Computed values

We ran r2SCAN+D3(BJ) on monoclinic S$_6$SnTiZr (space group Cm, #8) (-0.8% (001) biaxial strain) and found that its volume is 21.7 Å³ per atom.

We ran DFT (r2SCAN) on trigonal As$_2$EuMg$_2$ (space group P$\bar{3}$m1, #164) (-1.5% (0001) biaxial strain) and found that its volume is 23.7 Å³ per atom.

We ran DFT (r2SCAN) on Ca2ZnO2ClBr (space group I4mm) and found that its volume is 17.7 Å³ per atom.

When tetragonal Al$_2$As$_2$InN (space group I$\bar{4}$m2, #119) is calculated with SevenNet-0 (machine-learned potential), the volume is 19.4 Å³ per atom.

We ran DFT-PBEsol on tetragonal CuInNi$_2$ (space group P4/mmm, #123) and found that its volume is 12.8 Å³ per atom.

We ran vdW-DF3-opt2 on trigonal Be$_8$O$_7$Se (space group P3m1, #156) and found that its volume is 8.1 Å³ per atom.

We ran bond-order (force field) on trigonal CdTe$_5$Zn$_4$ (space group P3m1, #156) (-1% (0001) biaxial strain) and found that its volume is 28.3 Å³ per atom.

When rhombohedral Ga$_5$P$_4$Sb (space group R3m, #160) (P = 1.5 GPa) is calculated with DFT (r2SCAN), the volume is 21.4 Å³ per atom.

When monoclinic Cl$_2$I$_4$Rb$_2$Zr (space group C2/m, #12) is calculated with DFT (r2SCAN), the volume is 38.8 Å³ per atom.

We ran hybrid DFT (HSE06) on CaIrGe2 (space group R-3m) and found that its volume is 19.5 Å³ per atom.

When tetragonal AgGaTa (space group P4/nmm, #129) is calculated with DFT-PBEsol, the volume is 16.7 Å³ per atom.

We ran DFT-PBEsol on rhombohedral GaIn$_4$P$_3$Sb$_2$ (space group R3m, #160) (P = 2 GPa) and found that its volume is 26.9 Å³ per atom.